With HSE06, we obtain for Ba₃CrO₆ (Cmc2₁) (carriers: electrons) a smallest HSE06 direct gap between the first and second conduction bands near the band edge (up to 5 eV) of 0.00 eV. With a hydrogen-like model (on r2SCAN's band mass), we obtain for H at an interstitial site in ordered Mg₀.₂₅Cd₀.₇₅O (P-43m) (remark: a hydrogen-like estimate) a HSE06 donor charge transition level below the conduction band minimum of 0.03 eV and a deepest defect transition level measured from the nearer of the VBM and CBM (HSE06) of 0.03 eV. Calculations on Pr2Pd2Cd (P4/mbm) with r²SCAN yield a formation energy from the elements of -0.76 eV atom⁻¹. When AgSbTe2 (Fm-3m) is measured, the bulk modulus is 45 GPa. With r2SCAN+rVV10, we obtain for L10 silver antimony ditelluride a bulk modulus K of 60 GPa. Calculations on CoGa₅Ti (P4/mmm) with r2SCAN+rVV10 yield a mean atomic volume of 14.8 Å³/atom. With r²SCAN, we obtain for the GeTiZr (001) surface (I4/mmm) a γ_surf of 1.73 J/m^2. With r2SCAN+U+rVV10, we obtain for SrNi2(AsO4)2 (R-3) a modulus of rigidity of 50 GPa and a modulus of elasticity in tension of 125 GPa. With r²SCAN, we obtain for CoSi₂Th₃ (Pnma) a magnetic moment per atom of 0.18 μB/atom.